{"compound": "ordered TiS₀.₅Se₁.₅", "space_group": "Pm, #6", "system": "uniaxial [100] strain of +3%", "method": "r²SCAN+D3(BJ)", "average DOS within approximately ±0.2 eV of the Fermi level [states/eV per atom]": 0.188, "strain energy per atom [meV atom⁻¹]": 2.127, "uniaxial stress (+ tensile, − compressive) [GPa]": 0.995}
{"compound": "Bi₃Sb₂Se", "space_group": "P3̄m1, #164", "method": "BEEF-vdW", "formation energy per atom [eV per atom]": 0.0}
{"compound": "CsSnF₂Br", "space_group": "Cm, #8", "method": "GGA-PBEsol", "remark": "without LO-TO splitting", "highest-frequency Γ mode without LO–TO splitting [1/cm]": 388}
{"compound": "Sr₂NiAl₂Ga", "space_group": "P6̄m2, #187", "method": "MACE-MPA-0 (machine-learned potential)", "isotropic shear modulus μ (Hill approximation) [GPa]": 23.76, "modulus of elasticity (Hill average) [GPa]": 60.46, "C11 [GPa]": 85.15, "C12 [GPa]": 40.28, "C13 [GPa]": 25.17, "C33 [GPa]": 58.89}
{"compound": "Sc₃Rh₃Fe₂CoCd₃", "space_group": "Imm2, #44", "method": "r²SCAN", "remark": "doubtful: it relaxed to a cell whose proportions differ from the given one's by over 8%", "volume per atom [Å3/atom]": 16}
{"compound": "Zn4S3Se", "space_group": "Pmm2", "method": "r²SCAN+D4", "total (electronic + ionic) dielectric constant": 9}
{"compound": "Mg₄RhPd₂Au", "space_group": "R3̄m, #166", "method": "HISS+SOC", "calculated bandgap energy [eV]": 0.0}
{"compound": "ErFe₂Si₂", "space_group": "I4/mmm, #139", "system": "ε_biax = +2% in the (001) plane", "method": "rev-vdW-DF2+U", "net magnetic moment μ [μ_B/atom]": 0.5}
{"compound": "Ba₂HFCl₂", "space_group": "P4̄m2, #115", "method": "PET-MAD-S 1.6+D3(BJ) (machine-learned potential)", "lowest q = 0 optical phonon frequency ν_opt (minus sign if imaginary) [1/cm]": 82.04}
{"compound": "Sc2InAlC", "space_group": "P4/mmm", "method": "GGA-PBEsol", "lowest q = 0 optical phonon frequency ν_opt (minus sign if imaginary) [1/cm]": 106.2, "ρab (phonon-limited, 300 K) [μΩ cm]": 30.28, "phonon-limited resistivity along the c axis at 300 K [μΩ cm]": 25.30, "λep": 0.121, "mean free path of electrons at 300 K [nm]": 18.05}
{"compound": "Li₂HgTe₂", "space_group": "I4/mmm, #139", "method": "PBEsol+D3(BJ)", "lowest q = 0 optical phonon frequency ν_opt (minus sign if imaginary) [1/cm]": -44.74}
{"compound": "SnSi2Ge3", "space_group": "I-4m2", "system": "+2% uniaxial strain along [001], other dimensions held", "method": "WC", "strain energy per atom [meV atom⁻¹]": 3.249, "uniaxial stress (+ tensile, − compressive) [GPa]": 2.283}
{"compound": "SrPdCu₂", "space_group": "R3̄m, #166", "system": "lattice parameters set to SrAgCu₂ values", "method": "LDA+SOC", "mean Fermi speed [10⁵ m/s]": 6.483}
{"compound": "ordered Sn₀.₂₅Ge₀.₇₅O₂", "space_group": "C2/m, #12", "method": "GGA-PBEsol", "remark": "without LO-TO splitting", "highest-frequency Γ mode without LO–TO splitting [1/cm]": 792}
{"compound": "Li₂SrPbBi₂", "space_group": "P3̄m1, #164", "method": "GGA-PBEsol", "isotropic shear modulus μ (Hill approximation) [GPa]": 24.08, "modulus of elasticity (Hill average) [GPa]": 58.70, "C11 [GPa]": 70.92, "C12 [GPa]": 17.93, "C13 [GPa]": 24.06, "C33 [GPa]": 44.40}
{"compound": "ordered W₀.₅Mo₀.₅Rh", "space_group": "Pmm2, #25", "method": "r²SCAN", "average DOS within approximately ±0.2 eV of the Fermi level [states/eV per atom]": 0.732, "direction-averaged Drude plasma frequency [eV]": 6.704, "bulk resistivity × MFP, directional mean [10⁻¹⁶ Ω m²]": 6.827}
{"compound": "PtAu₂Zn₃", "space_group": "P4/mmm, #123", "system": "lattice parameters set to NiAu₂Zn₃ values", "method": "GGA-PBEsol", "lowest q = 0 optical phonon frequency ν_opt (minus sign if imaginary) [1/cm]": 64.70}
{"compound": "Ni₃In₂Ge", "space_group": "P6/mmm, #191", "method": "PET-MAD-S 1.6 (machine-learned potential)", "volume per atom [Å3/atom]": 16}
{"compound": "cassiterite (SnO₂)", "system": "uniaxially strained by +1.6% along [110], zero transverse strain", "method": "HSE", "calculated bandgap energy [eV]": 2.8, "experiment": "SnO2 (P42/mnm): band gap 3.6 eV (n-type)"}
{"compound": "Sc₄SnN₂S", "space_group": "P6̄m2, #187", "method": "r²SCAN", "ρ(300 K) [μΩ cm]": 25}
{"compound": "KICl₂", "space_group": "R3̄m, #166", "method": "GGA-PBEsol", "lowest q = 0 optical phonon frequency ν_opt (minus sign if imaginary) [1/cm]": 18.53, "average high-frequency dielectric constant": 3.506, "zero-frequency electronic refractive index (directional average)": 1.872, "linear birefringence (e-ray index minus o-ray index)": 0.529}
{"compound": "Ba3Ti2S7", "space_group": "I4/mmm", "method": "optB88-vdW", "average DOS within approximately ±0.4 eV of the Fermi level [states/eV per atom]": 0.245}
{"compound": "SrAs2Se2S2", "space_group": "P1", "method": "r²SCAN", "volume per atom [Å3/atom]": 28}
{"compound": "cotunnite-type MgH₂", "method": "HSE", "remark": "doubtful: it includes the strain energy of another functional's geometry", "total energy with respect to the rutile-type structure [meV atom⁻¹]": 85.51}